Calculated properties

At the r2SCAN on HSE06 geometries level, Ga on Sn's site next to Nb on Sn's site in rutile SnO2 [P42/mnm] (charge +1, spin 1/2, about Cs symmetry, nucleus: Sn with 6 O at 2.05 to 2.09 Å, 4.72 Å from the atom with the most spin, mean of 2 alike) shows a net spin within the atom's Voronoi cell of 0.000 electrons.
At the BEEF-vdW on rev-vdW-DF2 geometries level, an ordered monolayer of the thiol C10H5F17S (R-SH → RS* + ½ H2, R = 1H,1H,2H,2H-perfluorodecyl) on bare (111)-oriented iridium surface (3.14 molecules per nm², 2 per cell) (remark: this kind of calculation missed its lab check; such changes were mostly too negative) shows a work function shift relative to the uncoated surface of -0.32 eV.
According to HSE06 ΔSCF on r2SCAN+rVV10 geometries, a surface F atom (bonded to Hf, and to Mg of the adsorbate; 0.1 Å above the adsorbate-free surface's top heavy atom) beside intact adsorbed MgCp2 on fluorinated (-111) surface of monoclinic HfO2 with 18.3 F atoms per nm² (coverage 0.76 per nm²) (remark: its lab check passed, but had no case like this; the surface is metastable, as it has a lower form; partly dissociated, with a bond stretched by over 18%; a bond of the surface opens) has a BE(F 1s) relative to E_vac of the surface prior to adsorption (single-line experimental calibration) of 692.65 eV.
According to HSE06 on r2SCAN+rVV10 geometries, layered hexagonal (held flat) AlN with Mg on 25% of the cation sites and Ta on 12.5% of the cation sites (clamped to the wurtzite phase's (0001) plane at -3% biaxial strain, one quasi-random Al30Mg12Ta6N48 cell) (remark: not checked against measurements) has a relative energy with respect to the wurtzite film of 455.0 meV per formula unit.
According to binary-encounter-Bethe (BEB) theory on G0W0 levels//ωB97X-D3(BJ), gaseous LaCl2(OSiMe3) (name: dichloro(trimethylsiloxo)lanthanum) (remark: not checked against measurements) has a maximum total electron-impact ionization cross section of 27.1 Å² and a peak position of the electron-impact ionization cross section of 70 eV.
According to PBEsol ΔSCF on r2SCAN+rVV10 geometries, an O atom (bonded to N, and to Zr of the surface) of intact adsorbed N2O on hydroxylated monoclinic ZrO2(-111) surface (4.5 bridging OH/nm²) (coverage 0.75 per nm²) (remark: its lab check passed, but had no case like this; less sure, as electrons probably drifted into a level that the hole pulls down) has a BE(O 1s) relative to E_vac of the surface prior to adsorption (single-line experimental calibration) of 540.41 eV and a binding energy offset of the oxygen 1s photoemission peak from the substrate's own peak of 5.58 eV.
According to DD-RSH-CAM, nitrogen-site sulfur in orthorhombic silicon carbodiimide nitride (Si2CN4) [#41] (on the 8b site with 1 C neighbours at a mean 1.21 Å) has a shortest S–C bond length, q = -1 of 1.81 Å and a S off-site displacement, q = -1 of 0.36 Å.
According to HSE06 hybrid DFT, N on S's site next to W on Mo's site in 2H-MoS2 [P63/mmc] (2H polytype, at the measured lattice, charge 0, Cs symmetry, local vibrational mode: the highest of 3) has an ω_harm of 622 1/cm.
According to r2SCAN meta-GGA, interstitial In in zinc-blende GaP [F-43m] (in the lowest form on its migration path) (remark: a rival form or path lies close; not checked against measurements) has a lowest principal value of the elastic dipole tensor for q = +1, EF = E_VBM (positive = expansive) of 16.5 eV, an intermediate principal double-force moment of the defect (elastic dipole, positive = expansive), charge +1, Fermi level at the top of the valence band of 17.3 eV and a largest elastic dipole eigenvalue at charge +1, Fermi energy at the valence-band maximum (positive if the lattice expands) of 17.3 eV.
At the PBEsol on rescaled r2SCAN geometries level, B migration by the interstitial mechanism in Nb4N3 [I4/mmm] (on the way B takes a site of N and pushes that atom out) (remark: not checked against measurements; a lower path may have been missed) shows a classical (001) in-plane migration barrier (no ZPE) of 4.73 eV and a diffusion barrier in the (001) plane with r2SCAN zero-point correction of 4.69 eV.
According to DFT (PBEsol), an adsorbed Ag monomer on Mo(110) stretched biaxially by 3% (remark: the same calculation in r2SCAN+rVV10 missed its lab check on metal adatoms) has an adsorption energy relative to the free atom (negative = bound) of -3.050 eV.
According to r2SCAN meta-GGA, a manganese interstitial in trigonal divanadium nitride (V2N) [#162] (remark: not checked against measurements) has a solution energy of Mn relative to bulk Mn of 4.17 eV.
According to ωB97X-D3(BJ), gaseous S(OiPr)2⁺ (doublet, cation of: diisopropoxosulfur) has a net atomic charge of sulfur in the Hirshfeld scheme of 0.50 e, a Hirshfeld charge on each isopropoxo ligand of 0.25 e, a Hirshfeld spin density on S of 0.61, a lowest Hirshfeld spin population on one isopropoxo ligand of 0.18 and a highest Hirshfeld spin population on one isopropoxo ligand of 0.22.
At the r2SCAN meta-GGA level, a Ga atom (bonded to 4 O; 3.81 Å from the defect) at an O vacancy (charge +2; the missing O was bonded to 3 In and 1 Ga; nearest metals In at 2.2 Å, Ga at 2.2 Å, In at 2.3 Å, In at 2.5 Å and In at 3.3 Å) in amorphous indium-gallium oxide (3:1 In:Ga) (remark: not checked against measurements; a learned potential made the glass; the structure isn't a minimum in HSE06; without the cell's charged background, about 0.2 eV higher per unit of positive charge; with the core hole its sign may differ) shows a Ga 1s XPS binding energy shift (initial-state approximation) referenced to the mean of all Ga sites in the defect-free film of -0.06 eV and a Ga 1s binding energy shift in the initial-state approximation, relative to the same atom without the defect of 0.00 eV.
At the r2SCAN+rVV10 level, the band of the bend of OH bonded to two Al (mixed with the rock of CH3 bonded to Si; the 3rd highest in wavenumber of 3 such; 3 modes per cell) at the reacting site before the step O-SiMe3* + AlMe3 → O-AlMe2* + SiMe4 (earlier: SiMe3(NMe2) binds at O-H and loses NMe2 as HNMe2) on hydroxylated (0001) surface of α-Al2O3 at a bridging OH coverage of 15.3 nm⁻² (1.4 nm² cell) (remark: such values missed their lab check in r2SCAN+rVV10) shows an intensity-weighted mean harmonic frequency of 833 1/cm.
At the r2SCAN+rVV10 level, a surface Ta atom (bonded to 5 N, and to 2 C of the adsorbate; 0.1 Å below the adsorbate-free surface's top heavy atom; one of 2 alike) beside intact adsorbed dicobalt hexacarbonyl tert-butylacetylene on clean (100) facet of the cubic polymorph of TaN (distorted structure) (coverage 0.65 per nm²) (remark: the thin slab distorts; the surface is metastable, as it has a lower form; a lower magnetic state wasn't used; partly dissociated, with a bond stretched by over 18%) shows a shortest Ta–N bond of 2.20 Å, a maximum Ta–N bond length of 2.61 Å, a shortest surface–adsorbate Ta–C distance of 2.23 Å and a longest Ta–C bond length to the adsorbate of 2.29 Å.
According to rev-vdW-DF2, the band of the symmetric N-H stretch of NH2 bonded to Hf (the higher in wavenumber of 2 such; one mode per cell) at the reacting site after the step N-HfCl2(NH2)* + NH3 → N-HfCl(NH2)2* + HCl (earlier: HfCl4 binds at N-H and loses Cl as HCl, then NH3 replaces the grafted group's Cl with NH2, releasing HCl) on β-Si3N4(0001) with 6.0 NH2 and 6.0 NH per nm² (1.5 nm² cell) (remark: the product may have lower forms) has a mean bond length ⟨r⟩ of the stretching bonds of 1.022 Å.
According to r2SCAN with semicore states, an O atom (bonded to 4 In at 2.15 to 2.51 Å) in amorphous In-Zn oxide (In:Zn = 2:1) (defect-free, quenched sample 6) (remark: such values missed their lab check; a learned potential made the glass) has a ¹⁷O quadrupole coupling C_Q (eQV_zz/h) of 2.45 MHz.
At the harmonic transition-state theory on RPBE//rev-vdW-DF2 level, the reaction Ni(iPr-dad)2* → Ni(iPr-dad)* + iPr-dad* on Al/Ni-terminated NiAl(110) precovered with 12.2 Al per nm² (1.64 nm² cell, iPr-dad: 1,4-diisopropyl-1,4-diazabutadiene) (remark: the barrier may be too high, as the path starts above the reactants' lowest state; no saddle was found on the path; may be too fast, as any rise to the separated fragments isn't counted) shows a log10 of the reaction probability per incident gas molecule at 300 °C of -24.6.
According to harmonic transition-state theory on RPBE//rev-vdW-DF2, the elementary step Cu(CH3NC(CH3)NCH2)(ads) → Cu(ads) + CH3NC(CH3)NCH2(ads) on the Cu(111) surface has a lg(k_fwd/s⁻¹) at 200 °C of 5.5, a lg(k_fwd/s⁻¹) at 300 °C of 6.7, a lg(k_fwd/s⁻¹) at 400 °C of 7.5 and a log₁₀(k_−1/s⁻¹), reverse step, per site with θ = 1 for each reacting adsorbate, T = 300 °C of 9.4.
At the LAK on r2SCAN geometries level, a Ga atom (bonded to 4 O at 1.83 to 1.87 Å) (the higher in coupling of 2 such) in amorphous gallium-zinc oxide (5:1 Ga:Zn) (defect-free, quenched sample 8) (remark: such values missed their lab check; a learned potential made the glass) shows a gallium-71 quadrupolar coupling C_Q of 19.5 MHz.
According to PBEsol on rescaled r2SCAN geometries, the V_O–B complex in tetragonal ruthenium dioxide (RuO2) [#136] (remark: not checked against measurements; run without spin, though r2SCAN would give the crystal moments) has a log10 of the vacancy concentration per host atom required to trap 50% of the B at 100 °C of -3.3, a log10 of the vacancy concentration per host atom required to trap 50% of the B at 400 °C of -2.1 and a log10 of the vacancy concentration per host atom required to trap 50% of the B at 800 °C of -1.6.
At the r2SCAN with a full core hole level, the O atom (of those within 4 Å) whose 1s level changes most at an O vacancy (charge 0) in a-InGaZnO4 cooled at a rate of 3 × 10¹² K/s (remark: such values missed their lab check; a learned potential made the glass; some sites may ionize in a larger cell; some sites include a lasting rearrangement of the glass) shows an O K-edge XAS onset energy averaged over the 6 sites coordinated by 1 In, 1 Ga and 1 Zn (at a cross section of 0.25 Mb, broadened by 1 eV, aligned to the experimental ZnO peak) of 531.64 eV, a spectral center of mass of the oxygen K-edge XAS within 528–548 eV, after 1 eV broadening and alignment to the measured ZnO peak, mean over 31 sites of 538.54 eV, a spectral centre of mass of the O K-edge absorption (528 to 548 eV, 1 eV smearing, calibrated using the measured peak of ZnO, minimum among 31 sites) of 537.95 eV, a max E_centroid across 31 sites for O K-edge XAS (528–548 eV, 1 eV broadening, calibrated on the measured ZnO peak) of 539.08 eV and a site-to-site scatter of the normalized first moment of the O K-edge absorption spectrum (1σ, 31 sites) of 0.28 eV.
At the LAK on r2SCAN geometries level, a Zn atom (bonded to 5 O at 1.95 to 2.27 Å) in amorphous Ga-Zn oxide (Ga:Zn = 1:1) (defect-free, quenched sample 7) (remark: such values missed their lab check; a learned potential made the glass) shows a zinc-67 quadrupolar coupling C_Q of -19.3 MHz.
At the ωB97M-V//r2SCAN+rVV10 level, the reaction Si2Cl6 → SiCl3* + SiCl3* (dissociative adsorption; SiCl3 = trichlorosilyl) on MgO(100) surface without adsorbates (1.41 nm² cell) (remark: not checked against measurements; that state lies past the path's highest saddle) shows a pre-reaction adsorption energy, negative when bound of -1.89 eV.
At the ωB97X-D3(BJ) level, the gas-phase protolysis Rh(cod)Cp + HBr → Rh(cod)Br + CpH (cod: 1,5-cyclooctadiene) shows an entropy of activation at 298 K with respect to the free reactants (singlet channel, 1 bar standard state) of -153.5 J/(mol K) and a ΔE_ZPE (singlet TS minus separated reactants) of 1.5 kJ/mol.
According to r2SCAN meta-GGA, an O atom (bonded to 3 Ga; 3.18 Å from the defect) at interstitial H (charge +1; as a hydroxyl; nearest metals Ga at 2.2 Å, Ga at 2.4 Å, Ga at 2.5 Å, In at 2.9 Å and Ga at 3.3 Å) in amorphous indium-gallium oxide (1:2 In:Ga) (remark: not checked against measurements; a learned potential made the glass; without the cell's charged background, about 0.2 eV higher per unit of positive charge; with the core hole its sign may differ) has an O 1s XPS binding energy shift (initial-state approximation) referenced to the mean of all O sites in the defect-free film of 0.11 eV and an O 1s binding energy shift in the initial-state approximation, relative to the same atom without the defect of -0.20 eV.
According to transition-state theory on PBEsol, a single Ti atom adsorbed at a close-packed step of Nb(110) (remark: the same calculation in r2SCAN+rVV10 missed its lab check on barriers; functionals disagree on its spin) has a single-path hop rate of a step-attached adatom along the step foot at 25 °C of 1.4e+07 s⁻¹, a single-path hop rate of a step-attached adatom along the step foot at 100 °C of 1.6e+08 s⁻¹, a single-path hop rate of a step-attached adatom along the step foot at 250 °C of 2.7e+09 s⁻¹ and a single-path hop rate of a step-attached adatom along the step foot at 400 °C of 1.3e+10 s⁻¹.
According to PBEsol ΔSCF on HSE06+D3(BJ) geometries, a Mo atom (bonded to 1 F at 2.19 Å and 5 S at 2.37 to 2.38 Å; bonded to the added F; 3.0 Å into the monolayer MoS2 from the other interface) at an S vacancy with added 2 F (charge +2; 1.2 Å into the monolayer MoS2 from the interface) in a stack of amorphous SiO2 on monolayer MoS2 (remark: atoms' shifts narrowly missed their lab check; one small model of the interface; a final state kept from drawing electrons into an empty level) has a Mo 3d CLS referenced to the mean line inside the monolayer MoS2 without the defect of 1.17 eV, an initial-state part of the Mo 3d shift (relative to the mean line inside the monolayer MoS2 without the defect) of 1.26 eV and a final-state (screening) part of the Mo 3d shift (relative to the mean line inside the monolayer MoS2 without the defect) of -0.09 eV.
According to r2SCAN on HSE06 geometries, a fluorine interstitial complexed with silicon-site boron in 4H-silicon carbide (4H polytype, charge -1, spin 1/2, on the quasi-cubic site of Si, about C1 symmetry, nucleus: C with 4 Si at 1.83 to 1.90 Å, 2.57 Å from the atom with the most spin) (remark: this charge is never the stable one; in a test radical the isotropic part was over 25% off the all-electron value) has an isotropic ¹³C hyperfine coupling constant of 35.9 MHz and an anisotropic ¹³C HFC A_aniso (A∥ = A_iso + 2A_aniso) of 3.56 MHz.
According to LAK on r2SCAN geometries, an In atom (bonded to 5 O at 2.06 to 2.23 Å) in amorphous In-Zn oxide (In:Zn = 5:1) (defect-free, quenched sample 7) (remark: such values missed their lab check, which had only other elements; a learned potential made the glass) has a nuclear quadrupole interaction constant C_Q(¹¹⁵In) of 179 MHz.
According to binary-encounter-Bethe (BEB) theory on G0W0 levels//ωB97X-D3(BJ), gaseous SiMe3(NHSiMe3) (name: hexamethyldisilazane (HMDS)) (remark: not checked against measurements) has a peak position of the electron-impact ionization cross section of 69 eV.